clean Ru(0001) surface, reaction MoO2Cl2 → MoO2Cl* + Cl* at a full inhibitor layer of acetic acid (bound by AcOH → C2H3O2* + ½ H2; 7.6 per nm²), 1.57 nm² periodic slab model / r²SCAN+rVV10 (remark: the inhibitors move aside, over an unknown barrier) / Bader charge on the reacting Ru atom in the transition state 0.11 e / Bader charge on the reacting Mo atom in the transition state 2.49 e / Bader charge on the reacting Cl atom in the transition state -0.53 e
NiSi2, A step (close-packed, with a square microfacet) on the (111) surface, fluorite structure, unreconstructed, terrace ending in a whole Si-Ni-Si layer, one layer high, from the vicinal (112) surface with terraces 8.8 Å wide, lowest-energy edge termination in PBEsol at midway chemical potentials, whose least coordinated atom is Si with 5 neighbours, stoichiometric, for the Si atom with 5 neighbours within 2.80 Å / GGA-PBEsol / outward displacement from the bulk position normal to the vicinal surface -0.08 Å / mean bond-length relaxation (d − d_bulk)/d_bulk -2.6 %
[BiCl(H2O)7]²⁺ + Cl⁻ = [BiCl2(H2O)6]⁺ + H2O in aqueous solution / ωB97M-V/C-PCM//B3LYP-D4 with no outer waters (remark: the same calculation in ωB97M-V/SMD missed its lab check) / decadic logarithm of the complexation constant at 25 °C 10.2
Si-H cleavage by HF2⁻(aq) in SiH(SiH3)2-H (cluster model for Si), 4 additional explicit water molecules, 1 M etchant, associative mechanism / LC-ωPBE-D3(BJ)/SMD//B3LYP-D4 (remark: this method missed its lab check) / ΔGRC relative to isolated reactants (T = 25 °C) 29.6 kJ/mol / first transition-state free energy referenced to the reactants at infinite separation (silicon–fluorine bond formation, 25 °C) 76.4 kJ/mol / Gibbs free energy of the intermediate (adduct) relative to the separated reactants at 25 °C 69.8 kJ/mol / free energy of the second transition state (Si–H bond breaking and hydrogen transfer) with respect to the isolated reactants at 25 °C 83.3 kJ/mol / Gibbs energy ΔG of the post-reactive complex relative to the reactants at infinite separation (25 °C) -29.8 kJ/mol
amorphous InGaZnO4 (cooled at 270 K/ps), O atom (bonded to 2 In and 1 Zn; 3.05 Å from the defect) at interstitial H (charge +1; as a hydroxyl; nearest metals Zn at 2.5 Å, In at 2.8 Å, In at 2.8 Å, Ga at 3.0 Å and In at 3.1 Å) / r²SCAN (remark: such values missed their lab check; a learned potential made the glass) / ¹⁷O quadrupole coupling constant (C_Q) 5.69 MHz / asymmetry parameter of the nuclear quadrupole interaction 0.77
one adsorbed C atom on an Pd(111) substrate / GGA-PBEsol (remark: not checked against measurements) / adatom binding energy relative to the free atom (negative = bound) -7.680 eV
Si-Si cleavage reaction between F⁻(aq) and the SiH2F-SiH3 cluster model of silicon, 3 additional explicit water molecules, 1 M etchant, associative mechanism / ωB97M-V/SMD//B3LYP-D4 (remark: this method missed its lab check; rough, as its top isn't a saddle) / gas-phase electronic contribution to the activation free energy at 25 °C 93.0 kJ/mol / implicit-solvent correction to the activation free energy at 25 °C -18.9 kJ/mol / zero-point correction to the Gibbs free energy barrier at 25 °C -8.4 kJ/mol / thermal enthalpy contribution to ΔG‡ at 25 °C 1.6 kJ/mol / entropic component of the activation free energy (−TΔS, 25 °C) -4.7 kJ/mol
dimerized Si(100) slab (2×1 reconstruction, one terminal H per dimer atom), band of the Si-H stretch of SiH bonded to three Si (3 modes per cell) at the reacting site before the step Si-H* + Si(nPr)Cl3 → Si-Si(nPr)Cl2* + HCl, slab model with a cell area of 1.2 nm² / r²SCAN+rVV10 / intensity-weighted mean harmonic frequency 2159 cm-1 / Morse-corrected vibrational frequency 2078 cm-1 / harmonic freq. (deuterated, H → D) 1553 cm-1
the reaction CH3CHCH2* → CH3CHCH* + H* on Si-terminated C54-TiSi2(111) / r²SCAN+rVV10//rev-vdW-DF2 (remark: the same calculation in rev-vdW-DF2 missed its lab check) / forward activation barrier from the adsorbed reactant 0.78 eV / transition-state energy referenced to the vapor-phase reactant -0.07 eV
hydroxylated α-Al2O3(0001), with 15.3 bridging OH per nm², ordered monolayer of the silanetriol C11H26O3Si (O-H* + R-Si(OH)3 → O-Si(OH)2R* + H2O, R = undecyl), 5.11 molecules per nm², 1 per cell / rev-vdW-DF2 (remark: the silanes aren't cross-linked) / number of gauche defects in the chains 0 per cell / mean number of surface anchoring bonds 1 per molecule / bond distance between the adsorbate Si and the surface O 1.66 Å
gas-phase reaction PF3 + H2O → PF2(OH) + HF / transition-state theory on ωB97M(2)//PBE0-D3(BJ) (remark: not checked against measurements; the barrier from the reactants' complex may be much higher) / log10 of the pseudo-first-order rate constant in s⁻¹ at 100 Pa of co-reactant and 200 °C -12.9 / log10 of the pseudo-first-order rate constant in s⁻¹ at 100 Pa of co-reactant and 300 °C -10.2 / log10 of the pseudo-first-order rate constant in s⁻¹ at 100 Pa of co-reactant and 400 °C -8.2
a-Ta2O5 with a surface OH coverage of 4.7 per nm², H2O adsorbed on a full inhibitor layer of butylphosphonic acid (bound by BuPO3H2 + OH* → PC4H10O3* + H2O; 4.7 per nm²), 1.27 nm² periodic slab model / transition-state theory on ωB97M-V//r²SCAN+rVV10 (remark: r2SCAN+rVV10 missed its lab check on layers' densities and losses; one patch of a glass that a learned potential made; the reference surface relaxed to a lower form; the slab has a lower form) / Arrhenius E_des for intact molecular desorption at 250 °C 0.48 eV / log10 of the molecular desorption rate constant in s⁻¹ at 150 °C 10.2 / log10 of the molecular desorption rate constant in s⁻¹ at 250 °C 11.3 / log10 of the molecular desorption rate constant in s⁻¹ at 350 °C 12.0 / log10 of the molecular desorption rate constant in s⁻¹ at 450 °C 12.5
gaseous Ir(EtCp), name: (ethylcyclopentadienyl)iridium / r²SCAN-D4//ωB97X-D3(BJ) / singlet–triplet splitting ΔEST (singlet minus triplet, no ZPE) 0.31 eV
a 4-atom In cluster on bare TiN(111), ending in Ti, lowest form found, unreacted with the surface / GGA-PBEsol (remark: the same calculation in r2SCAN+rVV10 missed its lab check; includes a change of the slab's own moment; a larger cell may hold a lower, longer shape; the slab's magnetism may be an artefact) / −E_form per atom of the adsorbed cluster, relative to isolated adatoms (positive = stable) 0.31 eV / dissociation energy for loss of one atom as an isolated adatom 0.43 eV / per-atom atomisation energy of the adsorbed cluster into gas-phase atoms, leaving the clean slab 3.58 eV / energy cost of dividing into two surface-bound clusters with 2 and 2 atoms 0.64 eV
amorphous In-Ga-Zn oxide (In:Ga:Zn = 4:2:3), In atom (bonded to 4 O; to 5 O without the defect; 2.07 Å from the defect) at an O vacancy (charge 0; the missing O was bonded to 1 In, 1 Ga and 1 Zn; nearest metals Ga at 1.5 Å, Zn at 1.6 Å, In at 2.1 Å, In at 3.2 Å and In at 3.4 Å) / r²SCAN (remark: such values missed their lab check, which had only other elements; a learned potential made the glass) / C_Q(¹¹⁵In) -300 MHz / asymmetry parameter of the nuclear quadrupole interaction 0.54
AlH(N(CH3)2)* → AlH* + N(CH3)2* on Al/Sc-terminated Al3Sc(111) / r²SCAN+rVV10//rev-vdW-DF2 (remark: this method puts whole depositions too far uphill) / energy change of the surface reaction, each species adsorbed on its own 0.30 eV
zinc blende GaN doped with 4.17% Sb on the cation sites, no applied stress, one SQS realization with cell contents Ga46Sb2N48 / r²SCAN (remark: not checked against measurements) / a-axis lattice constant 4.529 Å
pristine NiSi(010) in the Pnma setting with b as the smallest lattice parameter, surface Ni atom (bonded to 5 Si, and to Al of the adsorbate; 0.1 Å below the adsorbate-free surface's top heavy atom) beside reacted AlMe2Cl (split into CH3AlCl (on Ni and Si) and CH3 (on Si)), adsorbed at an areal density of 0.89/nm² / RPBE ΔSCF on r²SCAN+rVV10 geometries (remark: its lab check passed, but had no case like this; the thin slab distorts; the surface is metastable, as it has a lower form; its calibration, in a metal, may not carry over; other products may be lower) / Ni 2p3/2 binding energy (referenced to the Fermi level, calibrated to one measured line) 853.25 eV
a-SiO2 with a surface OH coverage of 4.1 per nm², inhibitor layer of (3-aminopropyl)triethoxysilane (bound by APTES + H* → SiC7H18NO2* + C2H6O), 1.45 nm² supercell, coverage of 0.7 molecules/nm² / r²SCAN+rVV10 (remark: one patch of a glass that a learned potential made; the slab has a lower form) / highest occupied level of the slab relative to vacuum -6.82 eV / conduction band minimum of the slab relative to vacuum -1.44 eV
gaseous AsF, name: arsenic monofluoride / binary-encounter-Bethe (BEB) theory on Hartree-Fock orbitals with an ωB97M-V threshold (remark: not checked against measurements) / Maxwell-averaged electron ionisation rate coefficient ⟨σv⟩ at Te = 2 eV 2.4e-16 m³/s / Maxwell-averaged electron ionisation rate coefficient ⟨σv⟩ at Te = 3 eV 1.5e-15 m³/s / Maxwell-averaged electron ionisation rate coefficient ⟨σv⟩ at Te = 5 eV 8e-15 m³/s / Maxwell-averaged electron ionisation rate coefficient ⟨σv⟩ at Te = 10 eV 3.6e-14 m³/s
zinc-blende GaAs, Ga_As center, charge -1, spin 1/2, about C3v symmetry, nucleus: Ga with 1 Ga at 2.39 Å and 3 As at 2.46 to 2.50 Å, 2.39 Å from the atom with the most spin, mean of 3 alike / PBEsol on HSE06 geometries (remark: rough, as it's sensitive to the k-mesh; the isotropic part lacks core polarization) / isotropic hyperfine parameter a(⁶⁹Ga) 24.4 MHz / axial hyperfine coupling constant b of ⁶⁹Ga (with A∥ = a + 2b) 5.17 MHz
amorphous In-Zn mixed oxide with a molar In-to-Zn ratio of 1:1, O atom (bonded to 2 In and 1 Zn; 3.23 Å from the defect) at interstitial H (charge -1; as a hydroxyl; nearest metals In at 2.6 Å, In at 2.7 Å, In at 2.7 Å, Zn at 2.9 Å and Zn at 3.1 Å) / HSE06 on r²SCAN geometries (remark: such values missed their lab check; a learned potential made the glass; metals trap two of the electrons, and in HSE06 such forms are almost never as stable as charge +1; includes a lasting rearrangement of the glass) / ¹⁷O quadrupole coupling constant (C_Q) 5.31 MHz
Ge(110) surface with its remaining dangling bonds terminated by H, reaction SiH2Cl2(g) → SiHCl2* + H* (dissociative adsorption) at two bonded surface atoms (bare Ge and bare Ge), 1.36 nm² simulation cell / HSE06-D3(BJ)//r²SCAN+rVV10 (remark: r2SCAN+rVV10 missed its lab check on barriers) / activation energy from the adsorbed state 0.80 eV / relative energy of the transition state (zero = separated reactants) 0.25 eV / barrier for the reverse reaction 2.17 eV / overall energy barrier (largest rise from any state to a later one) 0.80 eV
F substituting for one Cu atom at a depth of 2.1 Å in Cu(111) / rev-vdW-DF2 / vertical position of F above the clean surface's outermost atoms -2.26 Å / off-center displacement of F 0.20 Å / F–Cu nearest-neighbour distance 2.43 Å / atoms-in-molecules (AIM) charge of fluorine -0.73 e / maximal displacement magnitude among host atoms 0.04 Å